Formula; System; Method; Remark; log10(P in mol/m/s/Pa) for the given cell, dilute-gas regime, 25 °C
non-crystalline SiO2; one CO2 molecule, at the migration bottleneck of one glass model, inside a ring with 9 Si and 9 O members, centred 2.2 Å from the nearest atom before gas insertion, tightest contact 2.49 Å from guest C to host O; transition-state theory on r2SCAN+rVV10; "not checked against measurements; a learned potential made the glass; may hold only below about 10^4 Pa; uncertain by an order of magnitude or more; a real film may be far more permeable"; -24.6